Calculated properties

| compound | case | theory | remark | result |
|---|---|---|---|---|
| OH-terminated amorphous SiO2 (4.1 OH nm⁻²) | 1,3-diisopropylimidazol-2-ylidene adsorbed, 1.45 nm² of surface per supercell | transition-state theory on ωB97M-V//r2SCAN+rVV10 | not checked against measurements; one patch of a glass that a learned potential made; the slab has a lower form | Arrhenius activation energy of molecular desorption (250 °C) 1.51 eV; log10 of the rate constant of molecular desorption in s⁻¹ (150 °C) 0.3; log10 of the rate constant of molecular desorption in s⁻¹ (250 °C) 3.8; log10 of the rate constant of molecular desorption in s⁻¹ (350 °C) 6.1; log10 of the rate constant of molecular desorption in s⁻¹ (450 °C) 7.8 |
| Ru (0001), bare | tetrakis(tert-butoxo)hafnium adsorbed on a full inhibitor layer of acetylacetone (enol) (bound by Hacac → C5H7O2* + ½ H2; 2.5 per nm²), 1.57 nm² of surface per supercell | transition-state theory on rev-vdW-DF2//r2SCAN+rVV10 | not checked against measurements; with estimated vibrations | Arrhenius activation energy of molecular desorption (250 °C) 0.88 eV; log10 of the rate constant of molecular desorption in s⁻¹ (150 °C) 10.4; log10 of the rate constant of molecular desorption in s⁻¹ (250 °C) 12.4 |
| amorphous Si3N4, surface groups: 4.3 NH2/nm² + 4.3 NH/nm² | (cyclopentadienyl)trimethoxohafnium adsorbed on a full inhibitor layer of acetylacetone (enol) (bound by Hacac + NH2* → C5H7O2* + NH3; 3.4 per nm²), 1.16 nm² of surface per supercell | transition-state theory on HSE06-D3(BJ)//r2SCAN+rVV10 | not checked against measurements; one patch of a glass that a learned potential made; the slab has a lower form; with estimated vibrations | Arrhenius activation energy of molecular desorption (250 °C) 0.76 eV; log10 of the rate constant of molecular desorption in s⁻¹ (150 °C) 9.2; log10 of the rate constant of molecular desorption in s⁻¹ (250 °C) 11.0; log10 of the rate constant of molecular desorption in s⁻¹ (350 °C) 12.1 |
| bare W(110) | tetrakis(tert-butoxo)hafnium adsorbed on a full inhibitor layer of butanal (bound by butanal → C4H7O* + ½ H2; 4.0 per nm²), less one molecule per cell,, 1.48 nm² cell | transition-state theory on optB88-vdW//r2SCAN+rVV10 | not checked against measurements; with estimated vibrations | Arrhenius activation energy of molecular desorption (250 °C) 1.33 eV; log10 of the rate constant of molecular desorption in s⁻¹ (150 °C) 4.9; log10 of the rate constant of molecular desorption in s⁻¹ (250 °C) 8.0; log10 of the rate constant of molecular desorption in s⁻¹ (350 °C) 10.0 |